First-principles data

Formula & Space group & Case & Theory & Remark & Result \\
\hline
Al4Co3Ni & No. 65 & - & r2SCAN meta-GGA & - & cell volume per atom 11 Å3/atom \\
YSc5Rh3Pd3 & Imm2 & - & HSE06 hybrid DFT & - & theoretical E_gap 0.0 eV \\
MgCdSSe & Cm & (010) surface, 10.4 Å film & HSE06 hybrid DFT & - & surface formation energy 0.4 J/m² \\
MoMnP2 & No. 194 & - & r2SCAN meta-GGA & doubtful & G_VRH 111.4 GPa; isotropic Young's modulus in the Voigt–Reuss–Hill (VRH) scheme 267.9 GPa; c11 247.1 GPa; c12 57.84 GPa; c13 119.2 GPa; c33 292.0 GPa \\
MgTaNi2 & P4/mmm & (110) surface, 4.3 Å film & DFT (PBEsol) & - & E_vac − EF 4.2 eV \\
CaLaPd2As2 & P-3m1 & neutral As vacancy, 24-atom cell, from the pure elements & PET-OMAD-S (machine-learned potential) & - & formation energy 2.7 eV \\
BiInTe2(11-20) surface & No. 166 & 6.7 Å thick & DFT (PBEsol) & - & surface formation energy 0.4 J/m² \\
OsCs2O2Cl4(100) surface & No. 139 & 14.4 Å thick & MACE-MPA-0 (machine-learned potential) & - & surface formation energy 0.1 J/m² \\
Hf2PdNi3Al2 & P3m1 & (11-20) surface, 6.1 Å film & HSE06 hybrid DFT & - & theoretical E_gap 0.0 eV \\
GaNa3I4(100) surface & No. 139 & 9.6 Å thick & HSE06 hybrid DFT & - & theoretical E_gap 3.1 eV \\
Sc3CoAl3Sn2 & P31m & neutral C interstitial, 27-atom cell, from the pure elements & DFT (PBEsol) & - & formation energy 0.5 eV \\
Mg3Zn3Se4O2 & R32 & - & DFT (PBEsol) & - & formation energy per atom -0.9 eV atom⁻¹ \\
Al3InN2As2 & No. 156 & - & r2SCAN meta-GGA & - & density of states N(E) averaged over approximately EF ± 0.2 eV 0.065 states/eV per atom \\
La2Ir2Al3 & C2/m & - & HSE06 hybrid DFT & - & theoretical E_gap 0.0 eV \\
Ga5In2Sb7 & No. 1 & neutral Li interstitial defect (Li_i), vs. pure elements, 28 atoms/cell & PET-MAD-S 1.6 (machine-learned potential) & - & formation energy -0.5 eV \\
VCr2Mn & F-43m & (110) surface, 4.0 Å film & r2SCAN meta-GGA & doubtful: the cells may be in different spin or electronic states, so their differences needn't come from the stated change & E_vac − EF 4.4 eV \\